First-principles data

Sr2CdIrO6 (P21/c)
functional: r2SCAN meta-GGA
electron effective mass at 8° from the normal to the ab plane: 3.5 m_e
effective electron mass at 8° to the a direction: 5.6 m_e
electron effective mass along [010]: 6.0 m_e

monoclinic ZnRhF5 (C2/c, #15)
functional: r2SCAN meta-GGA
electron effective mass m_e* at 2° from c: 0.67 m_e
conduction-band effective mass 2° off the bc-plane normal: 1.9 m_e
electron effective mass along [010]: 4.8 m_e

triclinic C22H16F6O2S2 (P-1, #2)
functional: r2SCAN+rVV10
m_e* at 5° from [1−10]: 1.2 m_e
m_e* at 13° from [110]: 3.1 m_e
electron effective mass at 6° from the normal to the ab plane: 17 m_e

tetragonal NaScVF6 (P42nm, #102)
functional: r2SCAN+U
electron eff. mass (ab plane): 8.9 m_e
c-axis electron effective mass: 13 m_e

monoclinic WO(SO4)2 (P21/c, #14)
functional: r2SCAN+rVV10
electron effective mass m_e* at 9° from c: 9.5 m_e
electron effective mass along [010]: 10 m_e
conduction-band effective mass 9° off the bc-plane normal: 41 m_e

monoclinic NaGdCoWO6 (P21, #4)
functional: r2SCAN+U
electron effective mass along [010]: 4.3 m_e
electron effective mass along a: 12 m_e

tetragonal aluminum orthotantalate (I41/a, #88)
functional: r2SCAN meta-GGA
electron eff. mass (ab plane): 4.8 m_e
c-axis electron effective mass: 1.3 m_e

MgP6N12H4 (Cmce)
functional: r2SCAN meta-GGA
electron effective mass along [010]: 0.47 m_e
c-axis electron effective mass: 0.54 m_e
electron effective mass along a: 1.2 m_e

orthorhombic Ca2ZnSb2 (Pnma, #62)
functional: r2SCAN+rVV10
electron effective mass along [010]: 0.15 m_e
electron effective mass along a: 0.86 m_e
c-axis electron effective mass: 1.1 m_e

monoclinic silver(I) metaphosphate (P21/c, #14)
functional: r2SCAN meta-GGA
conduction-band effective mass 28° off the bc-plane normal: 0.50 m_e
electron effective mass along [010]: 0.53 m_e
m_e* at 6° from [10−1]: 0.69 m_e

monoclinic K2OsBr4Cl2 (C2/m, #12)
functional: r2SCAN+rVV10
conduction-band effective mass 5° off the bc-plane normal: 4.7 m_e
electron effective mass m_e* at 5° from c: 13 m_e
electron effective mass along [010]: 16 m_e

Sr2(PO4)Cl (Pbcm)
functional: r2SCAN meta-GGA
electron effective mass along a: 0.47 m_e
electron effective mass along [010]: 0.50 m_e
c-axis electron effective mass: 0.56 m_e